DFT results

When a Ga-for-Hg substitution (Ga(Hg)) (site 1 of 2) in Hg3ZrSe2Cl6 (space group P21/c) (16.7% Ga) is calculated with M06-SX (remark: doubtful: a hybrid seldom loses a moment, so this one has probably kept a false state from its start), the calculated widest gap near the Fermi level is 2.719 eV, the calculated gap between filled and empty levels is 0.000 eV, the net spin moment of the cell is 0.000 μB and the largest spin moment on one atom is 0.000 μB.
When BaPbHgO2Br2 (space group Cm) is calculated with DD-r2SCANH, the calculated widest gap near the Fermi level is 4.771 eV and the calculated gap between filled and empty levels is 4.771 eV.
We ran r2SCAN on a neutral Se-site vacancy (V(Se)) (site 4 of 5) in ordered Sn0.5Ge0.5S0.125Se0.875 (space group Pm) (32-atom cell) and found that its calculated widest gap near the Fermi level is 0.587 eV and its calculated gap between filled and empty levels is 0.587 eV.
We ran HSE06 on CaPb15Se16 (space group Im-3m) and found that its calculated widest gap near the Fermi level is 0.837 eV and its calculated gap between filled and empty levels is 0.837 eV.
When HfZrSn2S8 (space group C2/m) is calculated with DSH, the calculated widest gap near the Fermi level is 1.468 eV and the calculated gap between filled and empty levels is 1.468 eV.
When CsKCdPb (space group Ama2) is calculated with r2SCAN, the calculated widest gap near the Fermi level is 0.458 eV and the calculated gap between filled and empty levels is 0.458 eV.
We ran HSE06 on a Sb-for-Se substitution (Sb(Se)) (site 4 of 8) in ordered Cd0.5Hg0.125Zn0.375Se (space group P3m1) (1 in 24) (remark: doubtful: a missing or small moment may come from starting with too little spin, or none) and found that its calculated widest gap near the Fermi level is 0.685 eV, its net spin moment of the cell is 0.000 μB and its largest spin moment on one atom is 0.000 μB.
We ran HSE12 on K4RhO5 (space group I4) and found that its calculated widest gap near the Fermi level is 2.543 eV, its calculated gap between filled and empty levels is 2.543 eV and its largest spin moment on one atom is 1.347 μB.
We ran HSE06 on ordered Mg0.25Cd0.75Se (space group P3m1) and found that its calculated widest gap near the Fermi level is 1.905 eV and its calculated gap between filled and empty levels is 1.905 eV.
We ran HISS on HgP2 (space group Pna21) and found that its calculated widest gap near the Fermi level is 2.267 eV and its calculated gap between filled and empty levels is 2.267 eV.
When a neutral Te vacancy (site 1 of 3) in Pb2Sn2SeTe3 (space group P1) (32-atom cell) is calculated with r2SCAN-L, the calculated widest gap near the Fermi level is 0.215 eV and the calculated gap between filled and empty levels is 0.215 eV.
We ran PBEsol+SOC on GdTaO4 (space group P2/c) and found that its calculated widest gap near the Fermi level is 3.280 eV and its calculated gap between filled and empty levels is 3.280 eV.
When Sr3InCrO6 (space group R-3c) is calculated with HSE06 (remark: not the ground state), the calculated widest gap near the Fermi level is 3.571 eV, the calculated gap between filled and empty levels is 3.571 eV and the largest spin moment on one atom is 2.601 μB.
When a neutral Ga vacancy (site 2 of 4) in InGa4AlP6 (space group Pmm2) (24-atom cell) is calculated with HSE06, the calculated widest gap near the Fermi level is 1.608 eV and the calculated gap between filled and empty levels is 0.000 eV.
We ran HSE06 on the neutral O self-interstitial (O(i)) in CdZn5O6 (space group C2/m) (24-atom cell) and found that its calculated widest gap near the Fermi level is 1.994 eV and its calculated gap between filled and empty levels is 1.994 eV.
When a neutral Ge-site vacancy (V(Ge)) in BeHgGeSe4 (space group I-4) (35-atom cell) is calculated with HISS, the calculated widest gap near the Fermi level is 1.425 eV and the calculated gap between filled and empty levels is 1.425 eV.